Calculated properties

According to r2SCAN+D3(BJ), the (100) surface plane of GaAl4N2P3 [#119] (7.2 Å slab) has an EA of 3.9 eV. At the optB88-vdW level, a sheet of SbAt3 [R-3] (1 layer) shows an EA of 4.3 eV. At the r²SCAN level, the (110) surface plane of TlPS3 [#71] (20.5 Å slab) shows an EA of 3.8 eV. According to r²SCAN, the (11-20) surface of CdZn3Se2Te2 [R3m] (8.4 Å film) has an EA of 3.6 eV. According to r²SCAN, the (100) surface of Cd5S2Se3 [Imm2] (4.2 Å film) has an EA of 3.7 eV. According to WC, a film, in (010) orientation, of Ba3In2Bi4 (approximately 7 Å thick, indexed in the ordered unit cell, with Al on the outermost In sites) has an EA of 3.0 eV. At the vdW-DF-cx level, a 2D sheet of matlockite-type PbFI (2-layer stack) shows an EA of 4.6 eV. According to GGA-PBEsol, the (010) surface plane of Rb2LiVS4 [#70] (16.3 Å slab) has an EA of 4.1 eV. At the rev-vdW-DF2 level, the (010) surface plane of CsKC2 [#62] (11.7 Å slab) shows an EA of 1.3 eV. According to r2SCAN+rVV10, a 2D sheet of PdSnSe4 [#10] (2-layer stack) has an EA of 5.2 eV. According to HSE, the (110) surface of SrSnS2 [Pmn21] (11.7 Å film) has an EA of 2.4 eV. According to HSE, a film, in (11-20) orientation, of RbBS2 (slab thickness of about 8 Å) has an EA of 0.9 eV. At the LDA level, the (010) surface plane of Sc2Ge2Se5 [#8] (8.2 Å slab) shows an EA of 3.9 eV. According to MVS, the (100) surface of Cs2MgCl4 [I4/mmm] (12.6 Å film) has an EA of 0.7 eV. At the HSE level, the (001) surface plane of lanthanum orthoantimonate [#88] (11.6 Å slab) shows an EA of 3.7 eV. At the rVV10 level, the (100) surface plane of Zn3SSeTe [#44] (4.0 Å slab) shows an EA of 3.5 eV. According to HSEsol, the (11-20) surface of RbLaSe2 [R-3m] (8.8 Å film) has an EA of 1.9 eV. According to r²SCAN, the (100) surface of Cs2MgSnTe4 [I-42m] (13.6 Å film) has an EA of 3.8 eV. According to r²SCAN, the (100) surface plane of BeZnS2 [#33] (15.5 Å slab) has an EA of 2.7 eV. According to GGA-PBEsol, the (100) surface plane of Sr5SSe4 [#139] (4.4 Å slab) has an EA of 2.1 eV. At the r2SCAN+D3(BJ) level, the (010) surface plane of Sc2V2O7 [#12] (8.9 Å slab) shows an EA of 3.3 eV. At the HSE level, the (11-20) surface plane of potassium hydrogen sulfide [#160] (4.9 Å slab) shows an EA of 1.6 eV. According to r²SCAN, the (100) surface plane of CsPb2F5 [#139] (11.8 Å slab) (remark: doubtful: the cell's symmetry or starting geometry may have kept it from a lower structure) has an EA of 1.4 eV. At the r²SCAN level, the (001) surface plane of cadmium metagermanate perovskite (10.5 Å slab) shows an EA of 5.2 eV. At the r²SCAN level, the (001) surface plane of Sc2MoO6 [#136] (13.9 Å slab) shows an EA of 2.5 eV. According to WC, Te substituting for S in a sheet of InGeS3 (16.7% Te) (remark: doubtful) has an EA of 4.6 eV. At the LAK level, a 2D sheet of HfS2Br2 shows an EA of 4.2 eV. At the SOGGA level, the (11-20) surface of Ca4N2ClI [R-3m] (9.2 Å film) shows an EA of 2.2 eV. At the HISS level, a 2D sheet of InAlS3 [#36] (layer number N = 1) shows an EA of 4.2 eV. According to AM05, the (010) surface plane of Ca2PbSnO6 [#14] (11.6 Å slab) has an EA of 5.0 eV. According to r²SCAN, the (101) surface plane of YGeS [#129] (6.9 Å slab) has an EA of 4.1 eV. According to GGA-PBEsol, the (010) surface plane of Ra2PdO3 [#71] (8.2 Å slab) has an EA of 2.7 eV.